Simulation summary

monoclinic hafnia, complex formed by Ba at the Hf position and W at the Hf position by hybrid DFT (HSE06) (remark: some electrons of Ba_Hf–W_Hf(-3) may be the host's own; shallow levels aren't counted) => lowest stable charge -3 e
ordered Mg0.5Hg0.25Cd0.25S [I-42m, no. 121], Hg on the Cd site, at the defect's most favorable μ limit by r2SCAN with HSE06 band edges => formation energy with Fermi level at valence band top (charge +2) -0.42 eV, formation energy with Fermi level at valence band top (charge 0) 0.08 eV
barium hexathiohypodiphosphate (Ba2P2S6) [P2_1/c, no. 14], Ba vacancy, at the defect's most favorable μ limit by r2SCAN+rVV10 with HSE06 band edges => formation energy with Fermi level at valence band top (charge 0) 3.38 eV, formation energy with Fermi level at valence band top (charge -2) 4.31 eV
hafnium copper germanide HfCuGe [I4/mmm, no. 139], neutral Cu vacancy, Cu-rich regime by DFT (r2SCAN) => unrelaxed formation energy 1.30 eV, change of net moment 0.0 μB
lanthanum ruthenium silicide LaRuSi3 [I4mm, no. 107], (001) surface, terminated by Ru over 2 Si by DFT (r2SCAN) => work function 4.24 eV
RuAsSe [P21], N on Se's site, site 2a at 0.16 0.37 0.57 by r2SCAN with HSE06 band edges (remark: further charges may be stable) => unpaired electrons (charge +1) 0.00, unpaired electrons (charge 0) 1, unpaired electrons (charge -1) 0.00
alpha-aluminum oxide, complex formed by Si at the Al position and an Al vacancy by PBE0 (remark: Si_Al–v_Al(-4) may not be converged; Si_Al–v_Al can rearrange into a lower defect; v_Al can rearrange into a lower defect) => binding energy (positive if they attract) (Si_Al(-1) + v_Al(-3) → Si_Al–v_Al(-4)) -0.36 eV
gadolinium copper oxide GdCuO2 [R-3m, no. 166], (11-20) surface, terminated by GdCuO2 over GdCuO2, from the bulk band edges by hybrid DFT (HSE06) => electron affinity 0.91 eV
SrScSi4N7 [P6_3mc, no. 186], (0001) surface, terminated by Si over SrN3 and, on the other side, terminated by Sc over N by DFT (r2SCAN) => mean surface energy 1.95 J/m², mean tensile surface stress averaged over directions 0.0 N/m
Si0.75Cr0.25Se2 [P2_1/c, no. 14], random alloy by r2SCAN+rVV10 => mixing energy 10.0 meV/atom, interaction parameter 0.160 eV per shared site, net spin moment 0.17 μB/atom, density 3.96 g/cm³, volume above Vegard's law -0.2 %
CuAlSnSe4 [I-4], Al vacancy, in the growth that favours it most by r2SCAN+rVV10 with HSE06 band edges (remark: further charges may be stable) => formation energy with Fermi level in mid gap 2.29 eV
chromium germanium telluride (CrGeTe3) [R-3, no. 148] by hybrid DFT (HSE06) => calculated layer band gap 1.03 eV
cubic Pt3Al, (100) surface, terminated by PtAl over 2 Pt by DFT (r2SCAN) => work function 5.00 eV
KYb(BH4)4 [C2/c, no. 15], (010) surface, terminated by 2 H over 2 H, a half-occupied layer of H, 2 B and 2 H by DFT (r2SCAN) => moment within spheres of topmost atoms (Yb) 0.90 μB
Y3MnGaS7 [P63], (11-20) surface, ending in Y over YS2 by DFT (r2SCAN) => moment within spheres of topmost atoms (Mn) 4.14 μB
La4NiSn8 [Pmm2], (100) surface, ending in half a plane of La2Sn4 over La2NiSn4 by DFT (r2SCAN) => work function 3.52 eV
vanadium aluminum carbide V12Al3C8 [P6_3/mcm, no. 193], dilute O at the C position by DFT (r2SCAN) => heat of solution at saturation 1.52 eV, change of volume -0.1 Å³ per solute atom
AgZn2GaSe4 [I-42m], neutral Zn vacancy, Zn-rich by DFT (r2SCAN) => unrelaxed formation energy 3.44 eV, change of net moment 0.0 μB
magnesium gallium fluoride MgGaF5 [C222_1, no. 20], Er at the Mg position by r2SCAN with HSE06 band edges => emission width at 300 K (hole capture at charge 0) 0.98 eV
ordered Mg0.5Zn0.5Se [Cm, no. 8], Zn on the Se site, Wyck. 2a, frac. coords. 0.93 0 0.32 by DD-RSH-CAM (remark: further charges may be stable) => transition level above valence band (+2/+1) 2.15 eV, transition level below conduction band (+2/+1) 1.63 eV, transition level above valence band (+1/0) 2.33 eV, transition level below conduction band (+1/0) 1.44 eV, transition level above valence band (0/-1) 3.30 eV, transition level below conduction band (0/-1) 0.48 eV
HgCd2Se2S [Cmc21], F on Se's site, in the growth that favours it most by r2SCAN+rVV10 with HSE06 band edges (remark: further charges may be stable) => formation energy with Fermi level at valence band top (charge +1) 0.11 eV, formation energy with Fermi level at valence band top (charge -1) 2.47 eV
zinc molybdenum oxide Zn3Mo2O9 [P2_1/m, no. 11], N at the O position, 2e site (0.34, 0.25, 0.74) by hybrid DFT (HSE06) => transition level above valence band (0/-1) 1.51 eV, transition level below conduction band (0/-1) 2.98 eV
NaErS2 [R-3m], Zr on Er's site, in the growth that favours it most by r2SCAN with HSE06 band edges (remark: further charges may be stable) => formation energy with Fermi level in mid gap -0.54 eV
barium cobalt germanide BaCo2Ge2 [I4/mmm, no. 139], (101) surface, terminated by a half-occupied layer of Ba over Co by DFT (r2SCAN) => tensile surface stress averaged over directions 0.0 N/m